Within HSE06-D3(BJ)//r2SCAN+rVV10 with a CCSD(T) cluster correction, the reaction N-H* + N-B(NH2)2* → (N)2B(NH2)* + NH3 (condensation; following N-H* + BCl3 → N-BCl2* + HCl and then N-BCl2* + NH3 → N-BCl(NH2)* + HCl and then N-BCl(NH2)* + NH3 → N-B(NH2)2* + HCl; the grafted B is bonded to one NH of the surface) on (0001)-oriented beta-Si<sub>3</sub>N<sub>4</sub> with surface concentrations of 6.0 NH<sub>2</sub>/nm2 and 6.0 NH/nm2 (1.50 nm² supercell) (remark: not checked against measurements; a higher saddle may lie on the way; the saddle covers only part of the step) is found to have a reaction barrier of 1.65 eV and a reverse barrier height measured from the adsorbed product state of 0.56 eV.

Within HSE06-D3(BJ)//r2SCAN+rVV10, the etch step (*Si)(*SiH)2Si(OH) + H2O(g) + NH3(g) → (*SiH)2Si(OH)2 + *SiH + NH3(g) (H2O breaking the Si-Si back bond, with NH3 as the proton's relay) on Si(110):H (1 H per top Si) (1.25 nm² surface cell) (remark: r2SCAN+rVV10 missed its lab check on barriers; a higher saddle may lie on the way; the saddle covers only a later part of the step) is found to have a forward barrier from the adsorbed state of 1.70 eV and a transition state energy E<sub>TS</sub> referenced to the free reactants of 0.82 eV.

The reaction Ti-O + H2 → Ti-H + H-O of one molecule with one Ti-O bond in amorphous SrTiO3 (at one 1.98 Å bond picked for a low transition state, with the attacked Ti bonded to 5 O, and the leaving O to 3 Ti and 1 Sr at angles of 96°, 107° and 156° to the bond) was studied in PBE0-D3(BJ) on r2SCAN+rVV10 geometries (remark: barely checked against measurements; a learned potential made the glass; other bonds change too; probably about 0.2 eV too low, to judge by coupled cluster on molecules; the search is unsure in glasses with a metal; reducing the cations instead may be far more favourable; includes the molecule's move from another atom, where it may react more easily; the attacked bond doesn't fully break), where its reaction barrier measured from the molecule's most stable state beside the bond equals 0.43 eV.

The reaction O-H* + SiCl4 → O-SiCl3* + HCl (first ligand exchange) on Ge(100)-2×1 covered by OH and H (one each per dimer), same-side OH arrangement along the dimer row (1.28 nm² surface cell) was studied in RPBE//r2SCAN+rVV10 (remark: r2SCAN+rVV10 missed its lab check on barriers), where its E<sub>a</sub>,fwd, largest local-minimum-to-saddle rise equals 0.27 eV, its relative energy of the transition state (zero = separated reactants) equals 1.11 eV, its reverse activation barrier, largest minimum-to-saddle rise equals 0.78 eV and its E<sub>a</sub>,overall incl. desorption (largest energy increase from any state to a later one) equals 1.11 eV.

Within HSE06-D3(BJ)//r2SCAN+rVV10 with a ωB97M-V cluster correction, the reaction H* + H* → H2(g) (recombinative desorption) at two top atoms that face each other across a trough (Ge-H and Sn-H) on H-terminated Ge(110) (1.36 nm² surface cell) (remark: r2SCAN+rVV10 missed its lab check on barriers) is found to have an activation energy barrier (E<sub>a</sub>) of 1.73 eV, a reverse reaction barrier relative to the adsorbed product state of 0.04 eV and an E<sub>a</sub>,overall incl. desorption (largest energy increase from any state to a later one) of 1.83 eV.

Within r2SCAN+rVV10, the reaction ZnEt* → Zn* + Et* (further dissociation; following ZnEt2 → ZnEt* + Et*; the grafted Zn is bonded to three Cu of the surface) on bare Cu(111) facet (0.88 nm² surface cell) (remark: not checked against measurements; other bonds change too) is found to have an activation energy barrier (E<sub>a</sub>) of 0.97 eV and an E<sub>a</sub>,rev of 0.28 eV.

The etch step Cl2(g) → Cl (on 1 As) + Cl (on 1 Ga) (Cl2 breaking its Cl-Cl bond) on clean (110) facet of In<sub>0.5</sub>Ga<sub>0.5</sub>As (1.46 nm² surface cell) was studied in RPBE//r2SCAN+rVV10 (remark: not checked against measurements; the alloy is an ordered stand-in), where its reaction barrier relative to the initial structure of the pathway equals 0.12 eV, its transition state energy E<sub>TS</sub> referenced to the free reactants equals -0.11 eV and its E<sub>a</sub>,rev equals 1.99 eV.

The reaction NH2* + MeOH → OMe* + NH3 (surface group's replacement) on amorphous Si2N2O with 1.7 NH2, 3.4 OH and 3.4 NH per nm² (1.18 nm² supercell) was studied in rev-vdW-DF2//r2SCAN+rVV10 (remark: not checked against measurements; a more strongly bound state lies off this path; its edge-sharing tetrahedra may be unusually reactive; one patch of a glass that a learned potential made; the gas binds more strongly elsewhere, from where a barrier would be higher), where its forward barrier from the adsorbed state equals 1.07 eV.

The ligand transfer F* + AlCl3 → Cl* + AlFCl2, which hands Cl to a top Al atom (originally bonded to 2 O and 2 F) on amorphous Al2O3 with 7.2 F per nm² (1.11 nm² cell) was studied in rev-vdW-DF2//r2SCAN+rVV10 (remark: r2SCAN+rVV10 missed its lab check on barriers; one patch of a glass that a learned potential made; the barrier may be largely the molecule's release from another site; the surface is metastable, as it has a lower form), where its activation energy E<sub>a</sub>, referenced to the adsorbed state equals 0.84 eV, its apparent activation barrier relative to the separated reactants equals -0.86 eV, its activation energy of the reverse reaction, measured from the adsorbed products equals 0.67 eV and its E<sub>a</sub>,overall (largest rise from any state to a later one, incl. desorption) equals 1.70 eV.

Within r2SCAN+rVV10, the reaction CH3* + H* → CH4(g) (recombinative desorption) at two bonded surface atoms (In-CH3 and Sb-H) on InSb (110) surface, otherwise clean (1.80 nm² surface cell) (remark: this method missed its lab check on barriers) is found to have an activation energy barrier (E<sub>a</sub>) of 1.31 eV and a reverse reaction barrier relative to the adsorbed product state of 2.20 eV.

Within ωB97M-V//r2SCAN+rVV10 with a CCSD(T) cluster correction, the reaction O-V(NMe2)3* → O-VH(NMe2)2* + MeN=CH2 (β-hydride elimination; following O-H* + V(NMe2)4 → O-V(NMe2)3* + HNMe2; the grafted V is bonded to one O of the surface) on hydroxylated (101) surface of α-cristobalite SiO<sub>2</sub>, 4.9 OH nm⁻², all single silanols (1.63 nm² surface cell) (remark: not checked against measurements; the reference surface isn't in its lowest form) is found to have an E<sub>a</sub> from the start of the path of 2.11 eV, a reverse reaction barrier relative to the adsorbed product state of 0.75 eV and an E<sub>a</sub>,overall incl. desorption (largest energy increase from any state to a later one) of 2.38 eV.

The reaction C2H5* + H* → C2H6(g) (recombinative desorption) at two top atoms that face each other across a trough (Ga-C2H5 and P-H) on (110) surface of GaP, otherwise clean (1.25 nm² supercell) was studied in RPBE//r2SCAN+rVV10 (remark: r2SCAN+rVV10 missed its lab check on barriers), where its reaction barrier equals 1.25 eV and its reverse barrier height measured from the adsorbed product state equals 1.93 eV.